formula  system  theory  remark  0/-2 trap level above the In₀.₅Ga₀.₅As valence band edge [eV]
O vacancy with 2 N in place of 2 O beside it near the interface of Al2O3 on As-terminated In0.5Ga0.5As(001)  1.0 Å from the upper As-terminated (001) face of In₀.₅Ga₀.₅As, interface 1, into amorphous Al₂O₃  r2SCAN meta-GGA  one site in one model; one charge is only metastable; the glass itself may hold the carrier; includes a wider rearrangement of the stack; its depth differs with its charge; the same calculation in HSE06 missed its lab check  1.05